compound; space group; system; functional; remark; result
monoclinic HfO2; -; Si–W complex (SiHf–WHf), charge -1, spin 1/2, about C1 symmetry, nucleus: O with 2 Hf at 2.03 to 2.09 Å and 1 W at 2.09 Å, 2.09 Å from the atom with the most spin; DD-PBE0 on HSE06 geometries; may be spin-contaminated; "isotropic ¹⁷O hyperfine coupling a 4.43 MHz; axial ¹⁷O hyperfine coupling b (A∥ = a + 2b) -5.27 MHz; quadrupole coupling eQVzz/h of ¹⁷O -2.36 MHz; net spin on the atom (in its Voronoi cell) 0.079 electrons"
theta-Al2O3; C2/m; F on O's site next to Hf on Al's site, charge -1, spin 1/2, on the O site with 3 Al at a mean 1.83 Å and the Al site with 6 O at a mean 1.93 Å, about C1 symmetry, nucleus: O with 3 Al at 1.74 to 1.87 Å, 3.46 Å from the atom with the most spin; PBEsol on HSE06 geometries; -; "isotropic ¹⁷O hyperfine coupling a -23.3 MHz; axial ¹⁷O hyperfine coupling b (A∥ = a + 2b) -2.33 MHz; quadrupole coupling eQVzz/h of ¹⁷O 3.84 MHz; net spin on the atom (in its Voronoi cell) 0.020 electrons"
monoclinic O2Zr; -; Zr-site Os (OsZr), charge +1, spin 3/2, about C1 symmetry, nucleus: O with 1 Os at 1.90 Å and 2 Zr at 2.12 to 2.23 Å, 1.9 Å from the atom with the most spin; PBEsol on HSE06 geometries; -; "isotropic ¹⁷O hyperfine coupling a -2.78 MHz; axial ¹⁷O hyperfine coupling b (A∥ = a + 2b) 5.24 MHz; quadrupole coupling eQVzz/h of ¹⁷O -3.59 MHz; net spin on the atom (in its Voronoi cell) 0.209 electrons"
MgO; Fm-3m; B on Mg's site next to N on O's site, charge +1, spin 1/2, about Cs symmetry, nucleus: O with 6 Mg at 2.08 to 2.18 Å, 2.93 Å from the atom with the most spin, mean of 2 alike; hybrid DFT (HSE06); this charge is never the stable one; "isotropic ¹⁷O hyperfine coupling a -7.91 MHz; axial ¹⁷O hyperfine coupling b (A∥ = a + 2b) -7.85 MHz; quadrupole coupling eQVzz/h of ¹⁷O -0.85 MHz; field-gradient asymmetry η 0.53; net spin on the atom (in its Voronoi cell) 0.044 electrons; net s spin on the atom (in its PAW sphere) 0.001 electrons"
ordered Hf0.5Zr0.5O2; No. 7; Al–Ga complex (AlZr–GaHf), polar orthorhombic phase, Hf and Zr in alternate (001) planes, charge -1, spin 1/2, about C1 symmetry, nucleus: O with 1 Zr at 2.02 Å and 2 Hf at 2.02 to 2.11 Å, 2.82 Å from the atom with the most spin; DD-PBE0 on HSE06 geometries; this charge is never the stable one; "isotropic ¹⁷O hyperfine coupling a -3.14 MHz; axial ¹⁷O hyperfine coupling b (A∥ = a + 2b) -3.10 MHz; quadrupole coupling eQVzz/h of ¹⁷O -1.03 MHz; net spin on the atom (in its Voronoi cell) 0.016 electrons"
alpha-quartz O2Si; No. 154; Al–S complex (AlSi–SO), charge +2, spin 1/2, about C1 symmetry, nucleus: O with 2 Si at 1.59 to 1.64 Å, 3.9 Å from the atom with the most spin; PBEsol on HSE06 geometries; -; "isotropic ¹⁷O hyperfine coupling a -4.21 MHz; axial ¹⁷O hyperfine coupling b (A∥ = a + 2b) -0.98 MHz; quadrupole coupling eQVzz/h of ¹⁷O -5.42 MHz; net spin on the atom (in its Voronoi cell) 0.005 electrons"
hexagonal GeO2; -; Hf–P complex (HfGe–PGe), charge 0, spin 1/2, about C1 symmetry, nucleus: O with 2 Ge at 1.73 to 1.79 Å, 1.79 Å from the atom with the most spin, the lower in isotropic coupling's size of 2 such; DD-PBE0 on HSE06 geometries; this charge is never the stable one; "isotropic ¹⁷O hyperfine coupling a -49.9 MHz; axial ¹⁷O hyperfine coupling b (A∥ = a + 2b) -20.3 MHz; quadrupole coupling eQVzz/h of ¹⁷O -6.70 MHz; net spin on the atom (in its Voronoi cell) 0.114 electrons"